Calculated properties

a-InGaO (In:Ga = 1:5), 12 non-hydroxyl O atoms (those within 4 Å of the defect) at interstitial H (charge +1; as a hydroxyl; nearest metals Ga at 2.4 Å, Ga at 2.6 Å, In at 2.7 Å, Ga at 2.9 Å and Ga at 3.6 Å) by DFT (r2SCAN) (remark: not checked against measurements; a learned potential made the glass; without the cell's charged background, about 0.2 eV higher per unit of positive charge) -> average O 1s XPS binding-energy shift (initial-state approximation, referenced to the same atoms without the defect) 0.09 eV
a-InZnO (In:Zn = 1:1), 12 O atoms (those within 4 Å of the defect) at an O vacancy holding one H (charge -1; as H on metal; the missing O was bonded to 1 In and 3 Zn; nearest metals Zn at 1.8 Å, Zn at 2.1 Å, In at 2.2 Å, Zn at 2.4 Å and Zn at 3.3 Å) by DFT (r2SCAN) (remark: not checked against measurements; a learned potential made the glass; it may ionize in a larger cell; metals trap two of the electrons, and in HSE06 such forms are almost never as stable as charge +1; without the cell's charged background, about 0.2 eV higher per unit of positive charge) -> average O 1s XPS binding-energy shift (initial-state approximation, referenced to the same atoms without the defect) 0.01 eV
a-InZnO (In:Zn = 2:1), 12 O atoms (those within 4 Å of the defect) at an O vacancy holding one H (charge +1; as H on metal; the missing O was bonded to 4 In; nearest metals In at 2.1 Å, In at 2.2 Å, In at 2.6 Å, In at 3.0 Å and In at 3.5 Å) by DFT (r2SCAN) (remark: not checked against measurements; a learned potential made the glass; without the cell's charged background, about 0.2 eV higher per unit of positive charge) -> average O 1s XPS binding-energy shift (initial-state approximation, referenced to the same atoms without the defect) 0.09 eV
amorphous InGaZnO4, 11 non-hydroxyl O atoms (those within 4 Å of the defect) at interstitial H (charge +1; as a hydroxyl; nearest metals Zn at 2.4 Å, Zn at 2.5 Å, Zn at 2.5 Å, In at 2.7 Å and Ga at 2.9 Å) by DFT (r2SCAN) (remark: not checked against measurements; a learned potential made the glass; without the cell's charged background, about 0.2 eV higher per unit of positive charge) -> average O 1s XPS binding-energy shift (initial-state approximation, referenced to the same atoms without the defect) 0.13 eV
a-InZnO (In:Zn = 1:3), 10 non-hydroxyl O atoms (those within 4 Å of the defect) at interstitial H (charge -1; as a hydroxyl; nearest metals Zn at 2.3 Å, Zn at 2.3 Å, Zn at 2.4 Å, Zn at 2.5 Å and Zn at 2.7 Å) by DFT (r2SCAN) (remark: not checked against measurements; a learned potential made the glass; it may ionize in a larger cell; metals trap two of the electrons, and in HSE06 such forms are almost never as stable as charge +1; includes a lasting rearrangement of the glass; without the cell's charged background, about 0.2 eV higher per unit of positive charge) -> average O 1s XPS binding-energy shift (initial-state approximation, referenced to the same atoms without the defect) -0.14 eV
a-InGaO (In:Ga = 2:1), 13 O atoms (those within 4 Å of the defect) at an O vacancy (charge +2; the missing O was bonded to 3 In and 1 Ga; nearest metals Ga at 2.1 Å, In at 2.4 Å, In at 2.6 Å, Ga at 3.2 Å and In at 3.3 Å) by DFT (r2SCAN) (remark: not checked against measurements; a learned potential made the glass; without the cell's charged background, about 0.2 eV higher per unit of positive charge) -> average O 1s XPS binding-energy shift (initial-state approximation, referenced to the same atoms without the defect) 0.13 eV
a-InGaO (In:Ga = 1:1), 13 O atoms (those within 4 Å of the defect) at an O vacancy (charge +2; the missing O was bonded to 2 In and 1 Ga; nearest metals In at 2.1 Å, In at 2.7 Å, Ga at 3.0 Å, Ga at 3.1 Å and Ga at 3.2 Å) by DFT (r2SCAN) (remark: not checked against measurements; a learned potential made the glass; includes a lasting rearrangement of the glass; without the cell's charged background, about 0.2 eV higher per unit of positive charge) -> average O 1s XPS binding-energy shift (initial-state approximation, referenced to the same atoms without the defect) -0.04 eV
a-InGaZnO (In:Ga:Zn = 1:1:2), 11 O atoms (those within 4 Å of the defect) at an O vacancy holding one H (charge -1; as H on metal; the missing O was bonded to 3 In and 1 Zn; nearest metals Zn at 1.9 Å, In at 2.2 Å, In at 2.6 Å, In at 3.1 Å and Zn at 3.7 Å) by DFT (r2SCAN) (remark: not checked against measurements; a learned potential made the glass; metals trap two of the electrons, and in HSE06 such forms are almost never as stable as charge +1; includes a lasting rearrangement of the glass; without the cell's charged background, about 0.2 eV higher per unit of positive charge) -> average O 1s XPS binding-energy shift (initial-state approximation, referenced to the same atoms without the defect) -0.14 eV
In₂O₃ (amorphous), 12 O atoms (those within 4 Å of the defect) at an O vacancy (charge 0; the missing O was bonded to 3 In; nearest metals In at 1.7 Å, In at 2.1 Å, In at 2.3 Å, In at 3.3 Å and In at 4.0 Å) by DFT (r2SCAN) (remark: not checked against measurements; a learned potential made the glass; the structure isn't a minimum in HSE06; it may ionize in a larger cell) -> average O 1s XPS binding-energy shift (initial-state approximation, referenced to the same atoms without the defect) 0.08 eV
Al2O3/SiO2 on Si(001), model's 41 O atoms bonded to three Al in the amorphous Al2O3 in a stack by PBEsol on HSE06 geometries (remark: atoms' shifts narrowly missed their lab check; one small model of the interface; includes this model's interface dipole) -> mean initial-state O 1s chemical shift referenced to the average binding energy in the interior of the amorphous SiO₂ on the upper channel surface -0.22 eV, lowest oxygen 1s binding-energy shift without final-state effects, measured from the mean line position inside the amorphous SiO₂ on the channel's upper surface -1.08 eV, maximum initial-state (IS) O 1s core-level binding-energy shift, with zero at the mean line inside the a-SiO₂ film on the top surface of the channel 0.68 eV
metal-insulator-metal stack of monoclinic (001) HfO₂ with (111) TiN electrodes, model's 11 O atoms bonded to three Ti and two Hf in the monoclinic HfO2(001) in a stack by PBEsol on r²SCAN geometries (remark: atoms' shifts narrowly missed their lab check; one small model of the interface; the shift's zero is unsure by a few tenths of an eV) -> average initial-state O 1s core-level shift relative to the mean binding energy 3–5.5 Å from the metal in monoclinic HfO₂(001) 0.60 eV, minimum initial-state (IS) core-level shift ΔE_IS of O 1s, with the mean binding energy 3 to 5.5 Å away from the metal in monoclinic HfO₂(001) taken as zero -0.01 eV, highest O 1s binding energy shift excluding final-state effects, measured from the average line 3 to 5.5 Å away from the metal in monoclinic HfO₂(001) 0.87 eV
non-crystalline SiO₂ on the (010) plane of beta-phase Ga₂O₃, model's 2 O atoms bonded to two Ga in the β-Ga2O3 in a stack by PBEsol on HSE06 geometries (remark: atoms' shifts narrowly missed their lab check; one small model of the interface) -> mean initial-state O 1s binding-energy shift (relative to the mean line inside the β-Ga2O3) -1.42 eV, lowest initial-state O 1s binding-energy shift (relative to the mean line inside the β-Ga2O3) -1.53 eV, highest initial-state O 1s binding-energy shift (relative to the mean line inside the β-Ga2O3) -1.31 eV
amorphous In₃GaZn₂O₈ capped with amorphous HfO₂, model's 2 O atoms bonded to three Zn and one In in the amorphous In3GaZn2O8 in a stack by PBEsol on HSE06 geometries (remark: atoms' shifts narrowly missed their lab check; one small model of the interface) -> mean O 1s chemical shift (initial state) from the average binding energy in the bulk-like region of the amorphous In₃GaZn₂O₈ 0.48 eV, minimum initial-state O 1s core-level shift relative to the mean line inside the amorphous In₃GaZn₂O₈ 0.40 eV, maximum O 1s binding-energy shift in the initial-state approximation, referenced to the mean in the amorphous In₃GaZn₂O₈ interior 0.55 eV
a-InGaZnO (In:Ga:Zn = 4:1:1), 11 O atoms (those within 4 Å of the defect) at interstitial H (charge -1; as H on metal; nearest metals In at 1.9 Å, In at 2.2 Å, In at 2.5 Å, In at 2.6 Å and Zn at 3.2 Å) by DFT (r2SCAN) (remark: not checked against measurements; a learned potential made the glass; usually not the lowest form at this charge; includes a lasting rearrangement of the glass; without the cell's charged background, about 0.2 eV higher per unit of positive charge) -> average O 1s XPS binding-energy shift (initial-state approximation, referenced to the same atoms without the defect) -0.01 eV
a-InGaZnO (In:Ga:Zn = 4:2:3), 10 O atoms (those within 4 Å of the defect) at interstitial H (charge -1; as H on metal; nearest metals In at 1.8 Å, In at 2.0 Å, Ga at 2.8 Å, Zn at 3.3 Å and Zn at 3.4 Å) by DFT (r2SCAN) (remark: not checked against measurements; a learned potential made the glass; usually not the lowest form at this charge; includes a lasting rearrangement of the glass; without the cell's charged background, about 0.2 eV higher per unit of positive charge) -> average O 1s XPS binding-energy shift (initial-state approximation, referenced to the same atoms without the defect) -0.03 eV
a-InGaZnO (In:Ga:Zn = 1:3:6), 17 O atoms (those within 4 Å of the defect) at an O vacancy holding two H (charge 0; as two H on metals; the missing O was bonded to 1 Ga and 3 Zn; nearest metals Zn at 2.0 Å, Zn at 2.1 Å, Ga at 2.6 Å, Zn at 2.8 Å and Zn at 3.3 Å) by DFT (r2SCAN) (remark: not checked against measurements; a learned potential made the glass) -> average O 1s XPS binding-energy shift (initial-state approximation, referenced to the same atoms without the defect) 0.00 eV